Calculated properties

Crystal, Symmetry, Case, Method, Remark, Heat of formation [eV per atom]
La1 Na1 O6 Sn2, "I-42m, #121", -, SevenNet-0 (machine-learned potential), -, -2.12
Cd1 Hg4 Mg1 O6, "P3m1, #156", -, revPBE, -, -0.77
Mo2 Se3 Te1, "P-3m1, #164", P-3m1 order with 24% unlike pairs, PBE+D3(BJ), -, -0.57
C1 Ta1 Zr1, "P3m1, #156", -, PBEsol, -, -0.59
B1 Cl1 Hf1 N2, "I-4m2, #119", -, vdW-DF-cx, -, -1.46
NaAgIBr, R3m, -, PBEsol, -, -0.93
In3AlP4, P3m1, -, PW91, doubtful: it includes the strain energy of another functional's geometry, -0.32
ZrPtSe4, P2/m, -, PET-OMAD-S+D3(BJ) (machine-learned potential), -, -0.76
F6 Lu1 Sc1, "P2/m, #10", -, LAK, -, -4.41
Se1 Te3 W2, "P3m1, #156", -, PBE+D3(BJ), -, -0.17
tungsten monophosphide (WP), "P63mc, #186", -, WC, -, 0.07
InGaAs2, Cm, -, PBEsol, -, -0.24